Task: estimate the r2SCAN meta-GGA result for Sn₆MgLa (P4/mmm, tetragonal).
Answer: formation energy from the elements -0.26 eV/atom

Q: What does r2SCAN meta-GGA give for RhNi₂Mo (I4̄m2, tetragonal)?
A: The average interband contribution to Im(ε) in the 800–2500 nm range is 46.

Task: estimate the HSE06 hybrid DFT result for Nd₃SbO₇ (Cmcm, orthorhombic) (remark: 4f levels left out).
Answer: calculated band gap 4.45 eV

Task: estimate the r2SCAN meta-GGA result for IrRh₂Y₃ (P3̄m1, trigonal).
Answer: interband part of Im ε(ω) at a photon energy of 0.5 eV 98, interband part of Im ε(ω) at a photon energy of 0.75 eV 62, interband part of Im ε(ω) at a photon energy of 1 eV 35, interband part of Im ε(ω) at a photon energy of 1.25 eV 23, interband part of Im ε(ω) at a photon energy of 1.5 eV 16 and interband part of Im ε(ω) at a photon energy of 2 eV 9.0

Task: estimate the r2SCAN meta-GGA result for ZnFeCr₂N (P4/mmm, tetragonal).
Answer: unscreened intraband plasma energy 2.64 eV, lowest principal unscreened plasma frequency 0.66 eV, lowest plasmon energy ħω_pl 14.17 eV, αs (opaque sample) 49 %, luminous transmittance of a 10 nm thick film 29 % and hyperbolic bandwidth 0.09 eV

Task: estimate the r2SCAN meta-GGA result for Ca3GeSi2O9 (P-1).
Answer: electron effective mass at 25° from [11̄1̄] 0.51 m_0 and electron mass transverse to that direction 0.53 m_0

Q: What does r2SCAN meta-GGA give for RuCoMnGe (F4̄3m, cubic)?
A: The calculated band gap is 0.00 eV.

Task: estimate the r2SCAN meta-GGA result for MgCs₃F₅ (I4/mcm, tetragonal).
Answer: average Bader charge of Cs 0.91 e, average Bader charge of Mg 1.77 e and average Bader charge of F -0.90 e

Q: What does r2SCAN meta-GGA give for InNbTa₂ (P4/mmm, tetragonal)?
A: The average Bader charge of Ta is 0.21 e, the average Bader charge of Nb is 0.19 e and the average Bader charge of In is -0.61 e.

Task: estimate the r2SCAN meta-GGA result for Rh₄MnLa₂Ge₃ (P4̄m2, tetragonal).
Answer: electron occupation of the 4d subshell per rhodium atom 8.4, band center ε_4d − EF of occupied Rh states -2.74 eV, electron occupation of the 4s subshell per germanium atom 1.4, band center ε_4s − EF of occupied Ge states -9.18 eV, electron occupation of the 4p subshell per germanium atom 2.8 and band center ε_4p − EF of occupied Ge states -3.41 eV

Q: What does r2SCAN meta-GGA give for In₃Sc₄Ge (Pmm2, orthorhombic)?
A: The interband part of Im ε(ω) at a photon energy of 3 eV is 9.0 and the interband part of Im ε(ω) at a photon energy of 5 eV is 13.

Q: What does r2SCAN meta-GGA give for InAg₂GeS₄ (I4̄, tetragonal)?
A: The band center ε_4s − EF of occupied Ge states is -8.86 eV, the electron occupation of the 4p subshell per germanium atom is 1.9, the electron occupation of the 3p subshell per sulfur atom is 4.7 and the band center ε_3p − EF of occupied S states is -4.33 eV.